DFT results

[HSE06 on r²SCAN geometries] reduced-density amorphous InGaZnO4 (ρ = 5.24 g cm⁻³), H atom (neighbours Zn at 1.62 Å (which has 4 O), In at 2.23 Å (4 O); nearest O at 2.76 and 2.97 Å) at an O vacancy holding one H (charge 0; as H on metal; the missing O was bonded to 1 In, 1 Ga and 1 Zn; nearest metals Zn at 1.9 Å, In at 2.3 Å, Ga at 3.2 Å, In at 3.7 Å and In at 3.8 Å) (remark: not checked against measurements; a learned potential made the glass; it may ionize in a larger cell; this form is never the stable one in HSE06): isotropic ¹H hyperfine coupling = 23.3 MHz, principal ¹H hyperfine value (smallest in size) = 22.7 MHz, principal ¹H hyperfine value (middle in size) = 22.7 MHz, principal ¹H hyperfine value (largest in size) = 24.4 MHz